Computed values

CsCl-type RhAl(110) / CsCl-type IrAl(110) junction, listed from the bottom up, strained by up to 0.3%, close-packed rows parallel | PBEsol + SOC + Landauer transport (remark: the same calculation in r2SCAN missed its lab check on sharp joins of pure metals; an idealized interface) | specific resistance: 1.78 fΩ m² | mean electron reflection probability (incident from the lower RhAl): 47.1 % | mean electron reflection probability (incident from the upper IrAl): 30.3 % | Landauer conductance per area: 0.2177 ×10¹⁵ S/m²
gas-phase EI fragmentation pathway V(O)H + e⁻ → VH + O⁺ + 2e⁻ | r²SCAN-D4//ωB97X-D3(BJ) (remark: not checked against measurements) | thermochemical threshold energy at 0 K: 20.15 eV